First-principles data

At the DFT-r2SCAN level, HgZn$_4$Ga$_{16}$Ge$_3$As$_{24}$ (#3) shows a density of 5.44 g cm⁻³, a formation energy ΔE$_{cp}$ relative to the most competing phases of 35 meV atom⁻¹, a cohesive energy per atom of 3.09 eV/atom and a DOS at E$_F$ of 0.18 per eV per atom. According to r²SCAN+U, Cs8Mo3O12(AsO4) (P-1) has a density of 4.32 g cm⁻³ and a formation energy ΔE$_{cp}$ relative to the most competing phases of 26 meV atom⁻¹. At the DFT-r2SCAN level, W$_3$Mo (#225) shows a density of 16.97 g cm⁻³, a formation energy ΔE$_{cp}$ relative to the most competing phases of 2 meV atom⁻¹, a cohesive energy per atom of 7.39 eV/atom and a DOS at E$_F$ of 0.45 per eV per atom. According to HSEsol, Mg$_{13}$AlTe$_7$Se$_7$ (#146) has a density of 3.65 g cm⁻³. According to DFT-r2SCAN, KGaPo$_2$ (#140) has a density of 6.25 g cm⁻³, a formation energy ΔE$_{cp}$ relative to the most competing phases of -43 meV atom⁻¹ and a cohesive energy per atom of 2.67 eV/atom. According to DFT-r2SCAN, CuW$_3$Mo$_3$O$_{18}$ (#143) has a density of 5.42 g cm⁻³, a cohesive energy per atom of 5.88 eV/atom and a DOS at E$_F$ of 0.117 per eV per atom. At the r²SCAN+rVV10 level, LiCuIn$_2$S$_4$ (#82) shows a density of 4.12 g cm⁻³, a formation energy ΔE$_{cp}$ relative to the most competing phases of 5 meV atom⁻¹ and a cohesive energy per atom of 3.79 eV/atom. At the r²SCAN+U level, KCu$_3$Ni$_3$Sc(P$_2$O$_7$)$_4$ (#3) shows a density of 3.93 g cm⁻³ and a formation energy ΔE$_{cp}$ relative to the most competing phases of 41 meV atom⁻¹. At the DFT-r2SCAN level, RbRhGe (P4/nmm) shows a density of 4.38 g cm⁻³, a formation energy ΔE$_{cp}$ relative to the most competing phases of -75 meV atom⁻¹, a cohesive energy per atom of 3.80 eV/atom and a DOS at E$_F$ of 0.22 per eV per atom. At the r²SCAN+rVV10 level, Bi$_3$Sb$_2$Br$_5$F$_{10}$ (#12) shows a density of 6.11 g cm⁻³, a formation energy ΔE$_{cp}$ relative to the most competing phases of 34 meV atom⁻¹ and a cohesive energy per atom of 3.43 eV/atom. At the r²SCAN+rVV10 level, KNaSn$_2$O$_3$ (#198) shows a density of 4.49 g cm⁻³, a formation energy ΔE$_{cp}$ relative to the most competing phases of 84 meV atom⁻¹ and a cohesive energy per atom of 4.09 eV/atom. According to DFT-r2SCAN, Sc$_2$Ni$_7$ (#166) has a density of 7.24 g cm⁻³, a formation energy ΔE$_{cp}$ relative to the most competing phases of 2 meV atom⁻¹, a cohesive energy per atom of 4.87 eV/atom and a DOS at E$_F$ of 0.75 per eV per atom. At the DFT-r2SCAN level, Mg$_2$ZnN$_2$ (#72) shows a density of 3.54 g cm⁻³, a formation energy ΔE$_{cp}$ relative to the most competing phases of 104 meV atom⁻¹ and a cohesive energy per atom of 3.46 eV/atom. At the DFT-r2SCAN level, Ce$_{15}$BiO$_{32}$ (#229) shows a density of 7.28 g cm⁻³, a formation energy ΔE$_{cp}$ relative to the most competing phases of 20 meV atom⁻¹ and a cohesive energy per atom of 6.72 eV/atom. According to r²SCAN+D4, YGaSe$_2$ (#166) has a density of 4.84 g cm⁻³ and a formation energy ΔE$_{cp}$ relative to the most competing phases of 132 meV atom⁻¹. According to DFT-r2SCAN, BeGaAlGeN4 (I-4) has a density of 4.85 g cm⁻³, a formation energy ΔE$_{cp}$ relative to the most competing phases of 26 meV atom⁻¹ and a cohesive energy per atom of 5.08 eV/atom. At the DFT-r2SCAN level, CaBi$_6$O$_4$(PO$_4$)$_4$ (#2) shows a density of 6.88 g cm⁻³, a formation energy ΔE$_{cp}$ relative to the most competing phases of -26 meV atom⁻¹ and a cohesive energy per atom of 4.88 eV/atom. At the DFT-r2SCAN level, monoclinic Ba$_2$BiTaO$_6$ shows a density of 8.01 g cm⁻³, a formation energy ΔE$_{cp}$ relative to the most competing phases of 10 meV atom⁻¹ and a cohesive energy per atom of 5.91 eV/atom. According to DFT-r2SCAN, BaZnS$_2$ (#62) has a density of 4.46 g cm⁻³, a formation energy ΔE$_{cp}$ relative to the most competing phases of 30 meV atom⁻¹ and a cohesive energy per atom of 4.04 eV/atom. At the r²SCANh level, Tl$_2$Cd$_{31}$Be$_7$S$_{40}$ (#1) shows a density of 4.70 g cm⁻³. According to DFT-r2SCAN, NiAs-type MgTe (P63/mmc) has a density of 4.80 g cm⁻³ and a cohesive energy per atom of 2.99 eV/atom. Experimentally, MgTe (phase not stated) has a cohesive energy of 2.86 eV per atom (heats of formation). Experimentally, MgTe (wurtzite, P63mc) has a density of 3.85 g/cm³. At the DFT-r2SCAN level, MoNi14Si (Pmmm) shows a density of 9.04 g cm⁻³, a cohesive energy per atom of 4.75 eV/atom and a DOS at E$_F$ of 1.021 per eV per atom. At the r²SCANh level, InSb$_{31}$O$_{48}$ (#1) shows a density of 5.66 g cm⁻³. At the DFT-r2SCAN level, Sn$_{13}$Ge$_4$ (#227) shows a density of 4.83 g cm⁻³, a formation energy ΔE$_{cp}$ relative to the most competing phases of 55 meV atom⁻¹ and a cohesive energy per atom of 3.32 eV/atom. At the r²SCAN+rVV10 level, Hg$_3$ZnTe$_4$ (#121) shows a density of 7.43 g cm⁻³, a formation energy ΔE$_{cp}$ relative to the most competing phases of 4 meV atom⁻¹ and a cohesive energy per atom of 1.99 eV/atom. At the DFT-r2SCAN level, Pr2Pt6Ga (P63/mmc) shows a density of 14.14 g cm⁻³, a formation energy ΔE$_{cp}$ relative to the most competing phases of 112 meV atom⁻¹ and a DOS at E$_F$ of 0.34 per eV per atom. At the r²SCAN+rVV10 level, Gd$_3$RuO$_7$ (#63) shows a density of 8.01 g cm⁻³, a formation energy ΔE$_{cp}$ relative to the most competing phases of -14 meV atom⁻¹ and a cohesive energy per atom of 6.61 eV/atom. According to r²SCAN+rVV10, SrCaSe$_2$ (#166) has a density of 4.22 g cm⁻³, a formation energy ΔE$_{cp}$ relative to the most competing phases of 10 meV atom⁻¹ and a cohesive energy per atom of 4.74 eV/atom. According to DFT-r2SCAN, Na$_3$Ni$_2$O$_6$ (#12) has a density of 4.21 g cm⁻³, a formation energy ΔE$_{cp}$ relative to the most competing phases of 144 meV atom⁻¹, a cohesive energy per atom of 3.82 eV/atom and a DOS at E$_F$ of 0.41 per eV per atom. At the r²SCAN+rVV10 level, CsRh$_2$Sb$_2$ (#139) shows a density of 7.07 g cm⁻³, a formation energy ΔE$_{cp}$ relative to the most competing phases of -50 meV atom⁻¹, a cohesive energy per atom of 4.14 eV/atom and a DOS at E$_F$ of 0.29 per eV per atom. At the DFT-r2SCAN level, Ca$_3$Ag$_2$Ga$_9$ (#71) shows a density of 5.94 g cm⁻³, a formation energy ΔE$_{cp}$ relative to the most competing phases of 1 meV atom⁻¹, a cohesive energy per atom of 3.11 eV/atom and a DOS at E$_F$ of 0.17 per eV per atom. According to r²SCAN+rVV10, Mg$_2$HfTe$_4$ (#65) has a density of 6.01 g cm⁻³, a formation energy ΔE$_{cp}$ relative to the most competing phases of 57 meV atom⁻¹ and a cohesive energy per atom of 3.85 eV/atom.